Simulation summary

ZrTi2N3 (space group C2/m) by DFT-PBEsol => atomic volume 10.2 Å³/atom
LaYAgCu (space group P4mm), Cd_Cu center, 1 of 8 replaced by DFT-PBEsol => DOS near E_F (about ±0.4 eV) 0.878 states/eV per atom
Mg2Zn3Se2Te3(11-20) surface (space group R3m), 8.5 Å thick layer by DFT-HSE06 => E_surf 0.29 J m⁻²
Sc3SeS2(001) surface (space group Immm), 5.6 Å thick layer by MS-B86bl (remark: doubtful: it includes the strain energy of another functional's geometry) => E_surf 1.05 J m⁻²
In4Al3As2Sb5 (space group Cm), Pb substituting for In (site 3 of 4), 1 in 12 by DFT-r2SCAN => energy of substitution 1.16 eV
NbNi2(100) surface (space group Cmcm), 7.8 Å thick layer by DFT-HSE06 => calculated E_gap 0.00 eV
BaZn2AlGe(100) surface (space group I4mm), 6.7 Å thick layer by DFT (LDA) => DOS near E_F (about ±0.2 eV) 0.401 states/eV per atom
Ga4AlP3As2 (space group F222) by M06-2X => calculated E_gap 4.11 eV
Ca4Sb2S (space group I-42d), neutral Ca_i center, supercell size: 28 atoms, reference: pure elements by MS1 (remark: doubtful: it includes the strain energy of another functional's geometry) => formation enthalpy 3.73 eV
NbW2Rh3Al6 (space group Cmmm) by DFT-r2SCAN => polycrystalline transverse sound velocity 2.945 km s⁻¹, θ_D from elastic constants 402.8 K
In3Ga5N8 (space group Pm), neutral N interstitial, 32-atom cell, from the pure elements by PET-OMat-S (machine-learned potential) => formation enthalpy 3.60 eV
CrAl8(001) surface (space group I4/mmm), 7.8 Å thick layer by PET-OMat-S (machine-learned potential) => E_surf 1.13 J m⁻²
KNbO3 (space group Pm), Zr substituting for K, 1 in 6 by DFT-PBEsol => energy of substitution -0.20 eV
Sr3CaAg4 (space group P4/mmm), neutral Sr vacancy (site 1 of 3), 32-atom cell, from the pure elements by DFT-r2SCAN => formation enthalpy 1.36 eV
CsBiN(110) surface (space group C2/m), 9.2 Å thick layer by DFT (LDA) (remark: doubtful: it includes the strain energy of another functional's geometry) => E_surf 0.27 J m⁻²
Ba2SrS3 (space group P-3m1), (10-10) surface, 15.2 Å film by DFT-HSE06 => calculated lowest direct band-gap energy E_dir 2.282 eV